First-principles data

Cu at the (10-12)[1-210] symmetric tilt grain boundary in hcp Ru (1.46 solute atoms per nm²) was studied in r2SCAN (remark: this method missed its lab check), where its segregation energy at the most favorable segregation site, referenced to the lowest-energy bulk Ru site (negative means segregation is favorable) equals -0.57 eV.